First-principles data

4H-SiC [P63mc], vacancy of Si, 4H polytype, charge -2, spin 1, on the quasi-cubic site of Si, about Cs symmetry, nucleus: Si with 4 C at 1.82 to 1.91 Å, 3.68 Å from the atom with the most spin, mean of 4 alike by r²SCAN on HSE06 geometries (remark: not fully relaxed; the isotropic part lacks core polarization) -> Fermi-contact hyperfine coupling a for silicon-29 13.2 MHz, axial spin-dipolar term b of the ²⁹Si A-tensor (A∥ = a_iso + 2b) 0.32 MHz
hydroxylated monoclinic HfO2(001) surface with a bridging OH density of 7.6 nm⁻², reaction O-H* + Hf(NMe2)4 → O-Hf(NMe2)3* + HNMe2 (first ligand exchange), lateral cell area of 1.06 nm² by r²SCAN+rVV10 (remark: not checked against measurements) -> binding energy before reaction (negative if bound) -2.41 eV, E(separated products) − E(separated reactants) -2.35 eV, energy change from the separated reactants to the separated products, at the energetically preferred site found -2.88 eV, reaction energy ΔE, separated reactants → adsorbed products (before desorption) -2.65 eV, E_des of the gaseous product 0.30 eV
(100)-(2×1) Si0.5Ge0.5 with a single H on each dimer atom, having adsorbed 2.4 HF per nm², A = 1.23 nm² per surface cell by RPBE//r²SCAN+rVV10 (remark: a rebuilt layer, which a real surface needn't reach; one random arrangement of the alloy; r2SCAN+rVV10 missed its lab check on level shifts) -> vacuum-level shift ΔE_vac from the unmodified surface, with the slab-interior potential as reference 0.40 eV
bare amorphous InGaZnO4, F atom (in a molecule with no bond to the surface; bonded to Cl; 0.4 Å above the adsorbate-free surface's top heavy atom) of intact adsorbed ClF3, coverage 0.86 per nm² by r²SCAN+rVV10 (remark: one small patch, and a learned potential made the glass; partly dissociated, with a bond stretched by over 18%; at best metastable, as a reacted form is lower) -> d_F-Cl 1.68 angstrom